Calculated properties

Q: What does LDA give for a neutral Cd-site vacancy (VCd) in CdTe in I-4m2 (in-plane strain: +0.75% biaxial, plane: (001), cell size: 32 atoms, μ_Te at the Te-rich limit)?
A: The defect formation enthalpy ΔHf is 1.48 eV.

Q: What does PBEsol give for C substituting for N (next to 2 Nb and 3 Ta) in TaNbN2 in P-6 (1 in 18)?
A: The mean density of states in a window of roughly ±0.4 eV centred on EF is 0.104 states/eV per atom.

Task: estimate the revTPSS result for Pt4SeS7 in P3m1 (remark: doubtful: it includes the strain energy of another functional's geometry).
Answer: heat of formation -0.29 eV per atom

Task: estimate the GW (G0W0 from PBE) result for ordered ScGa0.5Al0.5S3 in Cm.
Answer: calculated band gap 2.40 eV

Q: What does PBE+D3(BJ) give for a SrCdSbF(100) slab in P4/nmm (d_slab = 8.9 Å)?
A: The IP is 3.02 eV.

Task: estimate the PBEsol result for a tetragonal WSi2(001) slab (d_slab = 3.9 Å).
Answer: mean density of states in a window of roughly ±0.2 eV centred on EF 1.127 states/eV per atom

Q: What does PBE give for PtIrPd2Ge2Si2 in Pm?
A: The mean density of states in a window of roughly ±0.4 eV centred on EF is 0.250 states/eV per atom.

Task: estimate the PBEsol result for substitutional Cu on the Ni site (CuNi) (4-fold site) in Ni3S4 in I4_1/amd (1 out of 12).
Answer: energy of substitution 0.59 eV

Task: estimate the HSE06@PBE result for BTaO4 in I41/amd.
Answer: calculated direct gap Eg,dir 5.671 eV

Task: estimate the PBE result for a HfSiO4(110) slab in F-43m (d_slab = 5.9 Å).
Answer: surface formation energy 0.50 J/m2

Task: estimate the PBEsol result for an ordered Rb0.5Na0.5LiO(100) slab in Pmn2_1 (d_slab = 6.9 Å).
Answer: IP 2.97 eV

Task: estimate the AM05 result for an ordered Hf0.5Zr0.5(11-20) slab in P-6m2 (d_slab = 7.9 Å).
Answer: WF 2.54 eV

Q: What does r2SCAN give for substitutional Ge on the C site (GeC) in HfZrCN in R3m (1 out of 7)?
A: The cell parameter a is 3.308 Å, the unit-cell edge length c is 16.18 Å, the ⟨dNN⟩ (dopant site, 6-fold coordination) is 2.497 Å and the atomic volume change ΔΩ/Ω0 is 4.048 %.

In the lab, Ni (fcc, Fm-3m) shows a work function of 5.15 eV.
Task: estimate the PBE result for a hcp Ni(10-10) slab in P6_3/mmc (d_slab = 8.6 Å).
Answer: WF 4.95 eV

Task: estimate the PBEsol result for CdHgZnTe3 in P3m1 (at a (0001) biaxial strain of -2.4%, indices referred to the ordered structure's axes).
Answer: cell parameter a 4.386 Å and unit-cell edge length c 11.23 Å

Q: What does PBEsol give for an Ir2Pd(100) slab in I4/mmm (d_slab = 5.5 Å)?
A: The WF is 5.03 eV.

Task: estimate the r²SCAN+rVV10 result for a two-dimensional structure of ordered W0.5Mo0.5Se0.5Te1.5 in Pm (2-layer slab) (remark: doubtful).
Answer: IP 5.19 eV

Q: What does PBE+D3(BJ) give for As substituting for S (site 3 of 3) in W2S3Te in P3m1 (1 in 12)?
A: The calculated widest band gap in the vicinity of the Fermi level is 0.281 eV and the calculated occupied-unoccupied gap is 0.000 eV.

Q: What does PBE give for a neutral H interstitial in CoPtSi2 in Pmn21 (32-atom cell)?
A: The mean density of states in a window of roughly ±0.4 eV centred on EF is 0.248 states/eV per atom.

Q: What does LAK give for Mg9ZnCd2O12 in C2/m (remark: doubtful: it includes the strain energy of another functional's geometry)?
A: The excess enthalpy over a mechanical mixture of R-3m Mg3ZnO4 and R-3m Mg3CdO4 is 13.52 meV/atom.

Q: What does r2SCAN give for NbV2SnO8 in Immm (remark: doubtful: the cell and its end members may not have kept one structure)?
A: The excess enthalpy over a mechanical mixture of Cmmm VSnO4 and Cmmm NbVO4 is 16.88 meV/atom.

Task: estimate the optB88-vdW result for a Ti3VCN(100) slab in Imm2 (d_slab = 6.1 Å).
Answer: mean density of states in a window of roughly ±0.2 eV centred on EF 0.822 states/eV per atom

Task: estimate the AM05 result for a neutral Cd vacancy in zinc-blende CdS in F-43m (32-atom cell) (remark: doubtful: the moment doesn't fit the electron count, so bands are partly filled on this k-mesh).
Answer: cell spin magnetic moment 0.797 μ_B and maximum spin magnetic moment on a single atom 0.125 μ_B

Q: What does rev-vdW-DF2 give for a two-dimensional structure of W3S4Se2 in Cm (1 ML) (remark: doubtful)?
A: The conduction band minimum below the vacuum level is 3.64 eV.

Q: What does PET-MAD-S 1.6 (machine-learned potential) give for substitutional Zn on the Ga site (ZnGa) in ordered Ga0.4Al0.6 in C2/m (1 out of 16)?
A: The energy of substitution is -0.11 eV.

Task: estimate the r2SCAN result for a neutral O interstitial in CuO in P42/mmc (32-atom cell).
Answer: mean density of states in a window of roughly ±0.4 eV centred on EF 0.507 states/eV per atom

Q: What does r2SCAN give for a neutral Si-site vacancy (VSi) (site 6 of 7) in ordered Sn0.0625Si0.4375Ge0.5 in P1 (32-site supercell, all Δμ = 0 relative to the elemental phases) (remark: doubtful: it includes the strain energy of another functional's geometry)?
A: The defect formation enthalpy ΔHf is 2.93 eV.

Task: estimate the r²SCAN+D3(BJ) result for a two-dimensional structure of AgNO2 in Imm2 (2-layer slab).
Answer: mean nearest-neighbour (NN) spacing 1.469 Å, thickness excluding van der Waals radii 5.869 Å and average interlayer spacing 3.503 Å

Task: estimate the PBE result for ordered FeTe0.5S1.5 in Pm (remark: doubtful: it includes the strain energy of another functional's geometry).
Answer: heat of formation -0.34 eV per atom

Q: What does r2SCAN give for a SrBi2O6(11-20) slab in P-31m (d_slab = 5.6 Å)?
A: The IP is 7.43 eV.

Q: What does PET-MAD-S 1.6+D3(BJ) (machine-learned potential) give for the (001) surface of Ruddlesden-Popper Sr2TiO4 in I4/mmm (6.3 Å film)?
A: The surface formation energy is 0.94 J/m2.

Task: estimate the r2SCAN result for a two-dimensional structure of alpha-GeSe (1 ML) (remark: doubtful: it includes the strain energy of another functional's geometry).
Answer: heat of formation -0.13 eV per atom